{"formula": "Ga5Al2SbAs6", "sg": "R3m", "case": "at 2 gigapascals", "xc": "MACE-MPA-0 (machine-learned potential)", "volume [Å³/atom]": 24}
{"formula": "HfTaSi2", "sg": "R-3m", "case": "uniaxial strain ε = -1% along [11-20]", "xc": "PET-OMat-S (machine-learned potential)", "volume [Å³/atom]": 18}
{"formula": "ordered Sn0.5Ge2Si0.5N4", "sg": "C2/m", "case": "biaxial ε_∥ = +1.2%, (010) plane", "xc": "GGA-PBE", "electron effective mass [m_e]": 0.17}
{"formula": "LiNiSi2", "sg": "Cmcm", "xc": "GGA-PBE", "density of states within about 0.2 eV of the Fermi level [states/eV per atom]": 0.398}